DFT results

| Formula | Symmetry | Case | Functional | Result |
|---|---|---|---|---|
| GaP | - | interstitial Au (Au_i) diffusion, -1 charge state | r²SCAN | 3D migration barrier 1.08 eV |
| HfTiZn2In | Amm2 | Zn migration by the vacancy mechanism, path: the easiest | r2SCAN on a learned potential's paths | migration energy 0.71 eV |